Simulation summary

Q: What does PBEsol give for HfTiGe (P4/nbm, no. 125) (m/n superlattice, m = 2, n = 2)?
A: The formation energy is -0.64 eV atom⁻¹.

Q: What does v2-sregTM give for ordered CdTe0.5S0.5Se2 (C2/m, no. 12) (m/n superlattice, m = 2, n = 2) (remark: doubtful: the k-mesh, or the interpolation on it, may be too coarse)?
A: The near-Fermi-level density of states (DOS, window half-width ≈ 0.4 eV) is 0.139 states/eV per atom.